With r2SCAN, we obtain for B incorporated on the O sublattice in cubic La2O3 (Ia-3, no. 206) (remark: may be far off, from a poor partition) a QTAIM charge of the B atom with the defect in the +5 charge state of 2.39 e, a QTAIM charge of the B atom with the defect in the +4 charge state of 2.38 e, a QTAIM charge of the B atom with the defect in the +3 charge state of 1.06 e, a QTAIM charge of the B atom with the defect in the +2 charge state of 1.04 e, a QTAIM charge of the B atom with the defect in the 0 charge state of -0.51 e and a QTAIM charge of the B atom with the defect in the -1 charge state of -0.94 e.